crystal & symmetry & case & functional & remark & surface energy per unit area [J/m2] \\
\hline
tetragonal ZrSnO$_{4}$ (100) surface & I$\bar{4}$m2, no. 119 & 5.9 Å film & PBEsol & - & 0.9 \\
monoclinic IrAsTe (001) surface & P2$_{1}$/c, no. 14 & 6.2 Å film & PBEsol & - & 1.0 \\
Cs3ReO4 & I-42m & (100) surface, 13.4 Å film & r²SCAN & - & 0.3 \\
trigonal GaAl$_{2}$P$_{3}$ (10$\bar{1}$0) surface & P31m, no. 157 & 5.8 Å film & r2SCAN+D3(BJ)-ATM & - & 1.1 \\
Mn3Ni & P63/mmc & (10-10) surface, 12.8 Å film & vdW-DF2 & doubtful: it includes the strain energy of another functional's geometry & 2.1 \\
TaNb4Mn5 & P4/mmm & (101) surface, 8.9 Å film & HSE06 & doubtful: it includes the strain energy of another functional's geometry & 3.6 \\
CoAg2Cu3 & P-3m1 & (10-10) surface, 6.9 Å film & EAM (force field) & - & 1.3 \\
rhombohedral BaMg$_{2}$Ag$_{2}$Ga$_{2}$ (11$\bar{2}$0) surface & R$\bar{3}$m, no. 166 & 11.3 Å film & PET-OMat-S (machine-learned potential) & - & 0.6 \\
rhombohedral Ni$_{3}$Fe (11$\bar{2}$0) surface & R$\bar{3}$m, no. 166 & 6.2 Å film & PET-OMat-S (machine-learned potential) & - & 2.4 \\
hexagonal HfNbCS (11$\bar{2}$0) surface & P$\bar{6}$m2, no. 187 & 5.0 Å film & PBEsol & - & 2.3 \\
tetragonal VAu$_{3}$ (100) surface & P4/nmm, no. 129 & 7.8 Å film & SevenNet-l3i5 (machine-learned potential) & - & 1.3 \\
orthorhombic Fe$_{3}$PtNi$_{2}$ (100) surface & Cmmm, no. 65 & 5.4 Å film & LDA & doubtful: it includes the strain energy of another functional's geometry & 3.1 \\